Calculated properties

At the r²SCAN level, the Sc-Pb compound Sc₇Pb₃ [I4/mmm] shows a volumetric mass density of 6.44 g cm⁻³, a cohesive energy E_c of 4.11 eV per atom and a Fermi-level density of states of 0.52 per eV per atom.

According to r²SCAN, Hf3RhPt3 [R-3] has a volumetric mass density of 16.60 g cm⁻³, a ΔE vs. competing phases of 24 meV atom⁻¹, a cohesive energy E_c of 7.06 eV per atom and a Fermi-level density of states of 0.57 per eV per atom.

At the r²SCAN+U level, Mn4NI5 [I-4] shows a volumetric mass density of 4.26 g cm⁻³ and a ΔE vs. competing phases of 105 meV atom⁻¹.

At the r²SCAN level, KBi₂FeO₆ (potassium bismuth iron oxide) [P2₁] shows a volumetric mass density of 7.53 g cm⁻³, a ΔE vs. competing phases of 57 meV atom⁻¹ and a cohesive energy E_c of 4.06 eV per atom.

According to r²SCAN, thallium hexafluoroarsenate [R3̄m] has a volumetric mass density of 5.25 g cm⁻³, a ΔE vs. competing phases of -173 meV atom⁻¹ and a cohesive energy E_c of 3.61 eV per atom.

At the r²SCAN level, Na₂Ta₂CSb₂ [I4/mmm] shows a volumetric mass density of 7.39 g cm⁻³, a ΔE vs. competing phases of 231 meV atom⁻¹, a cohesive energy E_c of 4.73 eV per atom and a Fermi-level density of states of 0.45 per eV per atom.

At the r²SCAN+rVV10 level, AgHg2AsS4 [Cm] shows a volumetric mass density of 6.30 g cm⁻³ and a cohesive energy E_c of 2.67 eV per atom.

According to r²SCAN, the Ho-Rh-Au compound Ho₆Rh₂Au [P6̄] has a volumetric mass density of 10.58 g cm⁻³, a ΔE vs. competing phases of 76 meV atom⁻¹ and a Fermi-level density of states of 0.94 per eV per atom.